First-principles data

Crystal  Symmetry  System  Theory  Remark  Result
tetragonal intermetallic ZrGaAl2  I4/mmm  15 GPa  MACE-MPA-0 (machine-learned potential)  -  mean atomic volume 15.3 Å3/atom
orthorhombic Sr4OSe3  Pmmm  -  PBEsol  -  lowest q = 0 optical phonon frequency ν_opt (minus sign if imaginary) -133.2 cm⁻¹; ⟨ε_∞⟩ 5.256; n_∞ (orientational average) 2.293
tetragonal ordered Al0.5In0.5O  I4mm  uniaxial strain ε = +2% along [110]  PBEsol  -  E_strain 4.908 meV per atom; uniaxial stress σ (positive in tension) 5.102 GPa
Sr6AsN  C2/m  -  MS-B86bl  doubtful: it includes the strain energy of another functional's geometry  enthalpy of formation -0.44 eV atom⁻¹
monoclinic Sc6SbAs3Se2  C2  -  r²SCAN  -  mean bond length between the Sc site and its 6 nearest neighbours 2.773 Å
hexagonal tungsten monohydride  P6_3/mmc  -  PBEsol  -  lowest q = 0 optical phonon frequency ν_opt (minus sign if imaginary) 144.5 cm⁻¹
trigonal Be3Cd3SeTe5  P3m1  -  PET-MAD-S 1.6 (machine-learned potential)  -  mean atomic volume 27.8 Å3/atom
trigonal sodium hafnium arsenide Na2HfAs2  P-3m1  -  PET-OMat-S (machine-learned potential)  -  Hill shear modulus 20.42 GPa; modulus of elasticity (Hill average) 49.31 GPa; c11 77.04 GPa; c12 27.04 GPa; c13 20.74 GPa; c33 21.48 GPa
hexagonal intermetallic PbAgBi  P6_3mc  -  r²SCAN  -  mean density of states in a window of roughly ±0.2 eV centred on E_F 0.249 states/eV per atom
rhombohedral sodium lanthanum sulfide  R-3m  -  HSE06  -  mean atomic volume 25.6 Å3/atom
tetragonal ordered Sr0.8Ca0.2Te  I4/mmm  -  HSE06  -  lowest q = 0 optical phonon frequency ν_opt (minus sign if imaginary) 32.10 cm⁻¹
ZrSiC2  P3m1  -  PBEsol  without LO-TO splitting  maximum zone-center phonon frequency (no LO-TO splitting) 765 cm⁻¹